Calculated properties

amorphous SiO2 with 4.1 OH per nm², reaction (O)2Si(SiCl3)Cl* + H2O → (O)2Si(SiCl3)(OH)* + HCl (co-reactant's ligand exchange; following O-H* + Si2Cl6 → O-Si(SiCl3)Cl2* + HCl and then O-H* + O-Si(SiCl3)Cl2* → (O)2Si(SiCl3)Cl* + HCl; the grafted Si is bonded to two O of the surface; SiCl3 = trichlorosilyl), 1.45 nm² cell; HSE06-D3(BJ)//r²SCAN+rVV10 (remark: one patch of a glass that a learned potential made); lowest unoccupied level of the slab (after the step, with any gaseous product gone, relative to vacuum) -1.95 eV
orthorhombic molybdenum hemicarbide (Pbcn), vanadium diffusion by exchange with a vacancy, replacing molybdenum, paired with a molybdenum vacancy, with a < c < b; RPBE on r²SCAN geometries (remark: not checked against measurements; a structure wasn't relaxed in its final electronic state); solute-vacancy binding energy (positive if they attract) -0.01 eV
hexagonal niobium(III) nitride (P-6m2), diffusion of interstitial Cl, at the energy minimum Cl displaces one N atom and sits on its lattice site; r²SCAN+rVV10 on rescaled r²SCAN geometries (remark: not checked against measurements; the small cell strains the interstitial, raising its energy; the small cell strains the saddle, raising its energy; a lower path may have been missed; reaching this path from the most stable site may cost more); migration barrier for diffusion along [001] (without zero-point energy) 3.60 eV; migration barrier for diffusion along [001] (with zero-point energy from r2SCAN) 3.59 eV
zero-bias MIM junction of FE ZrO<sub>2</sub>(001) (Pca2_1) with Ir(110) on both sides, 8 cation planes thick, fcc Ir strained to fit the film, abrupt single-domain model, polarization counted from cubic fluorite, polarized from bottom to top, with one O moved from the film's outermost layer into the electrode at the top interface, one per 80 Å², neutral cell, planes counted from the interface that the polarization points away from; r²SCAN+rVV10 (remark: not checked against measurements; an electrode reconstructed; the defect may be spread over several sites); defect-induced band shift relative to the Fermi level in cation plane 1 -0.04 eV; defect-induced band shift relative to the Fermi level in cation plane 2 -0.03 eV; defect-induced band shift relative to the Fermi level in cation plane 3 -0.01 eV; defect-induced band shift relative to the Fermi level in cation plane 4 0.00 eV; defect-induced band shift relative to the Fermi level in cation plane 5 0.01 eV; defect-induced band shift relative to the Fermi level in cation plane 6 0.01 eV
reaction MeCpH* → (MeCp)* + H* on Si-terminated HfSi(210) (axes b < c < a), MeCpH: 1-methylcyclopentadiene; RPBE//rev-vdW-DF2 (remark: the saddle is mainly another motion than the bond's breaking; the reactant is unbound in this method, so this means little); activation barrier from the adsorbed reactant 0.42 eV
intermediate in the gas-phase ligand metathesis Ni(C<sub>2</sub>H<sub>5</sub>)Cl + Zn(C<sub>2</sub>H<sub>5</sub>)<sub>2</sub> → Ni(C<sub>2</sub>H<sub>5</sub>)<sub>2</sub> + Zn(C<sub>2</sub>H<sub>5</sub>)Cl, singlet state, after bond formation but before bond cleavage; PW6B95-D3(BJ)//ωB97X-D3(BJ) (remark: not checked against measurements); enthalpy at 298 K relative to the separated reactants -129.8 kJ/mol
Al vacancy near the pseudomorphic Al<sub>0.5</sub>Ga<sub>0.5</sub>N/GaN(0001) interface, Ga-polar (0001) GaN/Al<sub>0.5</sub>Ga<sub>0.5</sub>N interface 1, 4.1 Å into the Al<sub>0.5</sub>Ga<sub>0.5</sub>N, site with 4 N bonds; hybrid DFT (HSE06) (remark: one site in one model; a broken-symmetry spin state; this method missed its lab check); effective correlation energy U (charge 0) 0.69 eV
OH⁻/N(CH<sub>3</sub>)<sub>4</sub>⁺-driven aqueous cleavage of the Si-N bond in the SiO_xN_y model cluster Si(OSiH<sub>3</sub>)<sub>3</sub>-NHSiH<sub>3</sub>, 1 M pre-complexed etchant, +3 explicit H2O, associative route; LC-ωPBE-D3(BJ)/SMD//B3LYP-D4 (remark: this method missed its lab check; the change with temperature is unreliable; ωB97M-V's Si-N barriers are far below those from measured etch rates); log10 of the Eyring rate per bond in s⁻¹ (80 °C, 1 mol/L of preassociated etchant) 5.1
gaseous RuHF, name: fluorohydridoruthenium; binary-encounter-Bethe (BEB) theory on G0W0 levels//ωB97X-D3(BJ) (remark: not checked against measurements; a ground state's spin is unsure); total electron-impact ionization cross section at 70 eV 7.14 Å²; total electron-impact ionization cross section at 100 eV 7.19 Å²; total electron-impact ionization cross section at 200 eV 6.10 Å²; total electron-impact ionization cross section at 500 eV 3.81 Å²; total electron-impact ionization cross section at 1000 eV 2.37 Å²
cubic trimolybdenum silicide (Pm-3n), oxygen atoms inserted at random interstitial positions, defect-to-lattice-site ratio 12.0:100; LDA on PBEsol geometries (remark: the interstitials may not be on their most stable site); density of states at the Fermi level 0.53 states/(eV atom)
adsorbate-free GaAs(110), etch step PF3(g) → F (on 1 Ga) + PF2 (on 1 As) (PF3 breaking its P-F bond), 1.35 nm² supercell; r²SCAN+rVV10; change in the cell's outward dipole (at the transition state, from the surface before the step) -0.23 e Å; change in the cell's outward dipole (with the products adsorbed, from the surface before the step) -0.11 e Å
interstitial H at the interfaces of Si<sub>3</sub>N<sub>4</sub> on both polar surfaces of Al<sub>0.25</sub>Ga<sub>0.75</sub>N, 2.0 Å into the amorphous Si3N4 from interface 2, the N face, (000-1), of Al0.25Ga0.75N against Si3N4, bonded to 1 N at charge +1, bonded to 1 N at charge -1; HISS (remark: one site in one model; a metastable level in HSE06; the defect moves or rebonds away from this site; the H stays a proton, with its electrons on the stack's own atoms; the same calculation in HSE06 missed its lab check); transition level above valence band of Al0.25Ga0.75N (+1/0) 4.01 eV
InAs (111)B (clean, 2x2 reconstruction), reaction Al(CH3)3(g) → Al(CH3)2* + CH3* (dissociative adsorption) at two atoms of one trimer (bare As and bare As), surface cell area 1.92 nm²; RPBE//r²SCAN+rVV10 (remark: r2SCAN+rVV10 missed its lab check on barriers); activation barrier (from the adsorbed state) 1.06 eV; transition-state energy (relative to the separated reactants) 1.22 eV; overall barrier (largest rise from any state to a later one) 1.22 eV
dissociation of adsorbed SiH<sub>2</sub>I<sub>2</sub> into SiH<sub>2</sub>I* and I* on the Ru/Si-terminated (110) surface of CsCl-type RuSi at a F precoverage of 12.3 nm⁻², 0.97 nm² surface supercell; optB88-vdW//rev-vdW-DF2 (remark: the same calculation in rev-vdW-DF2 missed its lab check on clean surfaces' barriers; the layer has a lower arrangement that the search missed; the surface itself rearranges; counts from the reactant's rearranged layer; the top may be too high, as its layer is in a higher form than the reactant's; may include a further rebuilding of the surface; only an estimate, as no saddle converged; it binds differently on the clean surface; the clean surface's value is doubtful; further bonds break past the saddle); energy of the transition state less that on the clean surface, both relative to the gas 2.33 eV
O interstitial near the amorphous HfO<sub>2</sub>/monolayer MoS<sub>2</sub> interface, 0.1 Å into the monolayer MoS2 from interface 1, bonded to 1 S at charge 0, bonded to 1 H + 1 Hf at charge -2; HSE06+D3(BJ) (remark: one site in one model; a metastable level; this method missed its lab check; includes rebonding); vertical level above valence band of monolayer MoS2 (charge -1 to 0) 1.60 eV; relaxation energy after the vertical transition (charge -1 to 0) 0.43 eV; mass-weighted displacement ΔQ between the charge states (0/-1) 3.6 amu^½ Å
zinc-blende CdTe (F-43m), Ag on Cd's site next to Na on Cd's site, charge 0, Cs symmetry; DFT (r2SCAN); mean distance from Na to 3 Te neighbours (for the defect's Na, 64-site cell, one k-point) 3.122 Å; net spin moment 0 μB
reaction Ir(MeCp)(chd)* → Ir(cyclo[CH2CHCHCHCHCH])(MeCp)* + H* on Ir(211) precovered with 7.7 CO per nm², 1.82 nm² cell, chd: 1,3-cyclohexadiene; harmonic transition-state theory on rev-vdW-DF2 (remark: this method missed its lab check on clean surfaces' barriers; an adsorbate's ring lies on the surface, and has nearly left its metal; may be too fast, as any rise to the separated fragments isn't counted); log10 of the forward rate constant in s⁻¹ (200 °C) 13.0; log10 of the forward rate constant in s⁻¹ (300 °C) 13.1; log10 of the forward rate constant in s⁻¹ (400 °C) 13.1
O interstitial in 3:1:2 (In:Ga:Zn) amorphous In-Ga-Zn oxide, where, in charge state 0, a peroxide bond joins an O lying 1.93 Å from Zn and 2.44 Å from In to an O lying 2.27, 2.31 and 2.32 Å from three In atoms; hybrid DFT (HSE06) (remark: a learned potential made the glass; not checked against measurements, and a related check on crystals missed; a single hole may be bound too weakly; one site in one model; includes a lasting rearrangement of the glass; a lower form of another sort isn't counted); transition level below conduction band (0/-1) 0.59 eV; transition level below conduction band (-1/-2) 1.56 eV; transition level above valence band (0/-1) 1.70 eV; transition level above valence band (-1/-2) 0.74 eV
wet-etch step in which aqueous HF<sub>2</sub>⁻ and NH<sub>4</sub>⁺ together break the Ta-O bond of the Ta<sub>2</sub>O<sub>5</sub> model TaO(OH)<sub>2</sub>-OTaO(OH)<sub>2</sub>, reactants plus 3 explicit H2O, preformed etchant complex conc. 1 M, incoming group attaches to the metal first; r²SCAN-D4/SMD//B3LYP-D4 (remark: this method missed its lab check; the vibrations don't confirm a saddle; includes the metal's uptake of water; the metal may hold too few waters; forms with a further bridge, which can be much lower, were left out); Gibbs energy of the second transition state relative to the separated reactants (Ta-F forms, 25 °C) -103.1 kJ/mol
bare C54-phase TiSi<sub>2</sub>(001), surface Si atom (bonded to 2 Si and 4 Ti, and to W of the adsorbate; 0.1 Å above the adsorbate-free surface's top heavy atom; one of 2 alike) beside reacted WCl6 (split into Cl3W (on Si and Ti) and 3 × Cl (on Ti)), adsorption density 0.64 nm⁻²; r²SCAN on r²SCAN+rVV10 geometries (remark: the thin slab distorts; the surface is metastable, as it has a lower form; other products may be lower); Bader charge of Si (ground state) -0.46 e; Bader charge of Si (with the core hole, counting its charge) -1.02 e; range of the initial-state Si 2p3/2 shifts over the like atoms (highest less lowest) 0.07 eV
alpha-Al2O3 (R-3c), Si on Al's site next to interstitial H, net spin 1 μB at charge +1 and 0 μB at charge 0, in a metastable form at charge +1; hybrid DFT (HSE06) (remark: one charge is never the lowest (negative U)); transition level above valence band (+1/0) 4.08 eV; transition level below conduction band (+1/0) 4.04 eV
cubic ordered Mg<sub>0.25</sub>Zn<sub>0.75</sub>Se (P-43m), point defect Fe<sub>Zn</sub>, chemically ordered alloy; DFT (r2SCAN); Bader charge of the Fe atom (defect charge +1) 1.15 e; Bader charge of the Fe atom (defect charge 0) 0.98 e
monoclinic zirconium(IV) oxide (P2<sub>1</sub>/c), Sr<sub>Zr</sub>–N<sub>O</sub> center, charge +3, at a 3-fold site of O, C1 symmetry, atom: the defect's N, with 2 O, 2 Zr and 1 Sr as neighbours; DFT (r2SCAN); on-site force constant (stiffest axis, with all other atoms held) 53.3 eV/Å²; on-site force constant (middle axis, with all other atoms held) 45.7 eV/Å²; on-site force constant (softest axis, with all other atoms held) 9.53 eV/Å²
a-Ga<sub>2</sub>O<sub>3</sub>, Ga atom (bonded to 5 O; 3.98 Å from the defect) at interstitial H (charge -1; as H on metal; nearest metals Ga at 1.6 Å, Ga at 1.8 Å, Ga at 3.3 Å, Ga at 3.3 Å and Ga at 3.4 Å); DFT (r2SCAN) (remark: such values missed their lab check; a learned potential made the glass; usually not the lowest form at this charge); quadrupole coupling C_Q of ⁷¹Ga -22.9 MHz; field-gradient asymmetry η 0.76
H loss from adsorbed CH<sub>3</sub>CH<sub>2</sub>OH to give CH<sub>3</sub>CHOH* and H* on Mo(110) after preadsorption of 2.3 C5H5 per nm², 1.75 nm² surface supercell; r²SCAN+rVV10//rev-vdW-DF2 (remark: the same calculation in rev-vdW-DF2 missed its lab check on clean surfaces' barriers; the clean surface's cell may differ in width); energy of the transition state less that on the clean surface, both relative to the gas 0.31 eV
(100) germanium with a 2×1 dimer reconstruction and every dimer atom singly H-terminated, etch step (*Ge)Ge(OH)3 + H2O(g) → *GeH + Ge(OH)4(g) (H2O breaking the last Ge-Ge back bond; once the site has reacted with 2 H2O), 1.28 nm² supercell; r²SCAN+rVV10 (remark: its k-points omit Γ, so the gap may be too wide; may include the relief of strain in an etched pit); highest occupied level of the slab (after the step, with any gaseous product gone, relative to vacuum) -4.94 eV; lowest unoccupied level of the slab (after the step, with any gaseous product gone, relative to vacuum) -3.44 eV
bare Cu(111), Zr atom (bonded to 4 N, and to Cu of the surface) of intact adsorbed Zr(NMe2)4, coverage 0.67 per nm²; r²SCAN ΔSCF on r²SCAN+rVV10 geometries (remark: its lab check passed, but had no case like this; its calibration, in a metal, may not carry over; less sure for a transition metal in a compound); core-level Zr 3d5/2 binding energy (from the Fermi level, calibrated to one measured line) 180.40 eV
bixbyite diindium trioxide (Ia-3), point defect N<sub>O</sub>, spin-polarized, total moment 0 μB at charge state +1 and 1 μB at charge state 0; hybrid DFT (HSE06) (remark: one charge is never the lowest (negative U); a lower electronic state was found; from an extrapolated curve; such values missed their lab check); relaxation energy (charge 0, from the geometry of charge +1) 3.78 eV
interstitial hydrogen close to the interface between Al<sub>2</sub>O<sub>3</sub> and Al<sub>0.25</sub>Ga<sub>0.75</sub>N(0001), 4.6 Å from interface 2 into the amorphous Al<sub>2</sub>O<sub>3</sub> layer, N-polar Al<sub>0.25</sub>Ga<sub>0.75</sub>N(000-1) in contact with a-Al<sub>2</sub>O<sub>3</sub>, +1 charge state bonded to 1 O, -1 charge state bonded to 1 Al; DFT (r2SCAN) (remark: one site in one model; its depth differs with its charge; the same calculation in HSE06 missed its lab check); effective correlation energy U (charge 0) -3.18 eV
cubic zinc monosulfide, V<sub>S</sub>–Ag<sub>Zn</sub> center, charge -1, atom: Zn with 3 S at 2.40 Å and 1 Ag at 2.66 Å, 2.0 Å from the defect; DFT (r2SCAN); Bader charge of Zn (ground state) 0.77 e; change in the Bader charge of Zn (from the perfect crystal) -0.17 e
reaction AlH(CH3)2* → AlH(CH3)* + CH3* on Al-terminated RuAl(100) precovered with 1.9 dmbd per nm², 1.61 nm² cell, dmbd: 2,3-dimethylbutadiene; r²SCAN+rVV10//rev-vdW-DF2 (remark: the same calculation in rev-vdW-DF2 missed its lab check on clean surfaces' barriers; the clean surface's cell may differ in width); energy of the transition state less that on the clean surface, both relative to the gas 0.28 eV
hexagonal pentatitanium trisilicide (P6<sub>3</sub>/mcm), one N atom captured by the Si monovacancy, nearest neighbors of N: 4 Ti; r²SCAN+rVV10 on rescaled r²SCAN geometries (remark: not checked against measurements; a site further from the vacancy may bind it more); binding energy of interstitial N to the vacancy (positive if they attract, without zero-point energy) -0.92 eV; binding energy of interstitial N to the vacancy (positive if they attract, with zero-point energy from r2SCAN) -0.89 eV